Q: What does r2SCAN give for Y2Ni3RhGa4 in P-4m2?
A: The abs. cross section per particle volume (small sphere in water, 400–700 nm) is 22 μm²/μm³ and the abs. cross section per particle volume (small sphere in water, 700–1350 nm) is 5.5 μm²/μm³.

Q: What does r2SCAN give for YCu8In3 in R3m?
A: The unscreened plasma frequency is 3.68 eV, the √⟨v_F²⟩ is 6.45 ×10⁵ m/s, the ρ·λ is 24.6 ×10⁻¹⁶ Ω m², the lowest Drude plasma frequency is 3.40 eV, the largest principal plasma frequency is 3.82 eV and the figure of merit ρλ along the optimal transport axis is 23.1 ×10⁻¹⁶ Ω m².

Task: estimate the r2SCAN result for Zr4CrZn3 in P4/mmm.
Answer: electron occupation of the 4d subshell per zirconium atom 3.4, DOS-weighted average of E − E_F over occupied Zr 4d states -1.79 eV, electron occupation of the 3d subshell per chromium atom 5.0, DOS-weighted average of E − E_F over occupied Cr 3d states -1.95 eV, electron occupation of the 3d subshell per zinc atom 9.9 and DOS-weighted average of E − E_F over occupied Zn 3d states -7.30 eV

Task: estimate the r2SCAN result for CaCo4As12 in Im-3.
Answer: principal component of the electric field gradient at the calcium site 0.00 ×10²¹ V/m², principal component of the electric field gradient at the cobalt site -0.97 ×10²¹ V/m², asymmetry parameter η of the Co EFG tensor 0.00, Co quadrupolar coupling constant C_Q (absolute value) 9.89 MHz, highest-frequency Co NQR line 2.12 MHz and principal component of the electric field gradient at the arsenic site -12.2 ×10²¹ V/m²

Q: What does r2SCAN give for NaSbP2S6 in P21?
A: The effective electron mass in the b direction is 1.8 m_e, the electron m* at 11° relative to [10−1] is 5.4 m_e and the electron m* at 10° relative to [101] is 8.9 m_e.

Q: What does r2SCAN+rVV10 give for Ce2SiCl2 in R-3m?
A: The electron occupation of the 5d subshell per cerium atom is 1.8, the VBM-referenced center of mass of the occupied Ce 5d partial DOS is -2.76 eV, the electron occupation of the 4f subshell per cerium atom is 1.2, the VBM-referenced center of mass of the occupied Ce 4f partial DOS is -0.12 eV, the electron occupation of the 3p subshell per silicon atom is 3.1 and the VBM-referenced center of mass of the occupied Si 3p partial DOS is -1.07 eV.

Task: estimate the r2SCAN+rVV10 result for PbH2 in P4/nmm.
Answer: formation energy 0.07 eV/atom

Q: What does r2SCAN give for YCoAs2 in P4/nmm?
A: The g(E_F) is 0.53 per eV per atom.